Calculated properties

Q: What does r2SCAN0 give for LiZn2GaS4 (space group I-42m) (at 15 GPa)?
A: The volume is 16.7 Å³/atom.

Q: What does HSE06 give for GaIn₃N₂SbAs (space group #8)?
A: The computed bandgap is 0.00 eV.

Task: estimate the r2SCAN result for NbSi2C3 (space group P63mc).
Answer: volume 11.6 Å³/atom

Q: What does GAM give for YCu₄Ag intermetallic (space group #216)?
A: The ΔEf is -0.13 eV atom⁻¹.